First-principles data

zincblende InSb (F$\bar{4}$3m, #216), substitutional Pt impurity at the In site, 1/16 substitution | SOGGA (remark: doubtful) | energy of substitution 0.6 eV